At the PBE0-D3(BJ)/SMD//B3LYP-D4 with no outer waters and a literature proton hydration energy level, the aqueous half-reaction [SnCl3(OH)(H2O)2] + 2 e⁻ ⇌ [SnCl3(OH)]²⁻ + 2 H2O (remark: the same calculation in ωB97M-V/SMD missed its lab check; the method's mean absolute error on like measurements is 0.38 V) shows a standard half-cell reduction potential versus SHE of 0.00 V.